We ran r²SCAN on HfTiGe2O8 [I-4] (+1.6% biaxial strain in the (001) plane) and found that its cell volume per atom is 10.1 Å^3/atom.
We ran vdW-DF2 on triclinic PbZnPt3Sb [P1, triclinic] (remark: doubtful: it includes the strain energy of another functional's geometry) and found that its E − E(Amm2 ordering) is -5.143 meV atom⁻¹.